Calculated properties

Au2 Nb1 (I4/mmm, tetragonal) was studied in MACE-MPA-0 (machine-learned potential), where its formation energy equals -0.1 eV/atom.

Within r2SCAN, Pb5Si3 (Cm) is found to have a formation energy of 0.4 eV/atom.

Within HSE06+D3(BJ), Cl6 F2 H1 La3 (Cm, monoclinic) is found to have a formation energy of -2.9 eV/atom.

Within PET-OMAD-S (machine-learned potential), Li1 Nb1 S3 (Amm2, orthorhombic) is found to have a formation energy of -0.8 eV/atom.

Within r2SCAN+D3(BJ), Ca1 La1 Mg1 O6 W1 (Cm, monoclinic) is found to have a formation energy of -2.8 eV/atom.

Within r2SCAN, Cu2 Hg1 O4 (I4$_1$/amd, tetragonal) is found to have a formation energy of -0.5 eV/atom.

Ca1 Hf2 Mg1 O6 (Imm2, orthorhombic) was studied in PBEsol, where its formation energy equals -3.2 eV/atom.

Mo1 Nb1 Rh1 Ta1 (F$\bar{4}$3m, cubic) was studied in mBEEF, where its formation energy equals -0.3 eV/atom.

Within GAM, ordered Cs$_{0.25}$K$_{0.25}$Rb$_{0.5}$BrF (Amm2, orthorhombic) (remark: doubtful: it includes the strain energy of another functional's geometry) is found to have a formation energy of -1.9 eV/atom.

Ag3 Bi1 S4 (I$\bar{4}$2m, tetragonal) was studied in r2SCAN+SOC (remark: doubtful: it includes the strain energy of another functional's geometry), where its formation energy equals -0.1 eV/atom.

Ag1 Cs1 H4 N2 (Pm, monoclinic) was studied in rMS-RPBEl (remark: doubtful: it includes the strain energy of another functional's geometry), where its formation energy equals 0.1 eV/atom.

Within r2SCAN+D3(BJ)-ATM, In1 K3 Nb2 O8 (P$\bar{3}$m1, trigonal) is found to have a formation energy of -2.5 eV/atom.